DFT results

| Compound | Case | Theory | Remark | H(298 K) − ΣH(free reactants, 298 K) [kJ/mol] |
|---|---|---|---|---|
| reactant complex (RC) for the ligand-exchange reaction Al(CH$_3$)$_2$Cl + SiH$_2$I$_2$ → Al(CH$_3$)$_2$I + SiH$_2$ClI in the gas phase | singlet | PBE0-D3(BJ)//ωB97X-D3(BJ) | not checked against measurements | -35.6 |
| intermediate along the protonolysis pathway PtF$_6$(g) + CH$_3$OH(g) → Pt(CH$_3$O)F$_5$(g) + HF(g) | triplet, whose only reacting bonds are the old Pt-F and the new H-F | PW6B95-D3(BJ)//ωB97X-D3(BJ) | not checked against measurements; strong spin-orbit coupling is left out | -51.6 |
| an intermediate of the gas-phase ligand exchange Ni(acac)2 + SiH3N(CH3)2 → Ni(N(CH3)2)(acac) + SiH3OC(CH3)(CHC(CH3)(O)) | triplet, with both the old and the new bonds; acac: acetylacetonate | r2SCAN-D4//ωB97X-D3(BJ) | not checked against measurements; a ground state's spin is unsure | -22.5 |
| product complex of the gas-phase silylation Hf(N(CH3)2)3Cp + SiH4 → Hf(N(CH3)2)2(SiH3)Cp + HN(CH3)2 | singlet | ωB97M-V//ωB97X-D3(BJ) | not checked against measurements | 33.8 |